At the r2SCAN level, RuRhGa2 [Fm-3m] shows a ΔH$_f$ of -0.58 eV atom⁻¹. At the r2SCAN+U level, K$_4$Co$_3$FeO$_8$ [No. 81] shows a ΔH$_f$ of -1.51 eV atom⁻¹. At the r2SCAN+rVV10 level, KAg2TaS4 [I-42m] shows a ΔH$_f$ of -0.84 eV atom⁻¹. According to r2SCAN+U+rVV10, MnTiBr5 [Cm] has a ΔH$_f$ of -1.31 eV atom⁻¹. At the r2SCAN+U level, BeMnSiO$_4$ [No. 4] shows a ΔH$_f$ of -2.78 eV atom⁻¹. At the rev-vdW-DF2 level, Cs$_2$Ta$_3$I$_6$Cl$_3$ [No. 148] shows a ΔH$_f$ of -1.06 eV atom⁻¹. At the r2SCAN level, ZrTc2Si [Cmcm] shows a ΔH$_f$ of -0.63 eV atom⁻¹. According to r2SCAN+rVV10, KU$_2$Se$_6$ [No. 71] has a ΔH$_f$ of -1.36 eV atom⁻¹. At the r2SCAN level, SrRu$_2$GeSi [No. 43] shows a ΔH$_f$ of -0.65 eV atom⁻¹. According to r2SCAN, RbCa$_2$Tl [No. 225] has a ΔH$_f$ of -0.10 eV atom⁻¹. According to r2SCAN, Ag3IrO4 [P-1] has a ΔH$_f$ of -0.42 eV atom⁻¹. At the r2SCAN+U+rVV10 level, NaFe$_2$O$_4$ [No. 2] shows a ΔH$_f$ of -1.57 eV atom⁻¹. At the r2SCAN level, B6S [Pmna] shows a ΔH$_f$ of -0.31 eV atom⁻¹. At the r2SCAN level, CaFe2F6 [P-31m] shows a ΔH$_f$ of -2.95 eV atom⁻¹. According to HSE06, BaSO4 [Pnma] has a ΔH$_f$ of -2.35 eV atom⁻¹. When it is measured, the formation enthalpy is -1473 kJ/mol, or -2.544 eV/atom (barite, 298 K). According to r2SCAN, UTi$_6$P [No. 200] has a ΔH$_f$ of -0.24 eV atom⁻¹. According to r2SCAN+U, ZnCo2O4 [Fd-3m] has a ΔH$_f$ of -1.44 eV atom⁻¹. According to r2SCAN, CdAs$_2$Te$_4$ [No. 166] has a ΔH$_f$ of -0.09 eV atom⁻¹. At the r2SCAN+rVV10 level, AgSe2Br6 [P-1] shows a ΔH$_f$ of -0.17 eV atom⁻¹. According to r2SCAN, Ir5Cu3 [P-6m2] has a ΔH$_f$ of 0.06 eV atom⁻¹. At the r2SCAN+rVV10 level, Sr$_2$BN$_2$(N$_3$) [No. 166] shows a ΔH$_f$ of -0.84 eV atom⁻¹. At the r2SCAN level, Zr$_4$CoSi [No. 97] shows a ΔH$_f$ of -0.46 eV atom⁻¹. At the r2SCAN+U level, CoVAs$_2$O$_6$ [No. 91] shows a ΔH$_f$ of -1.61 eV atom⁻¹. According to r2SCAN+rVV10, K$_3$NaPd$_2$As$_4$ [No. 59] has a ΔH$_f$ of -0.60 eV atom⁻¹.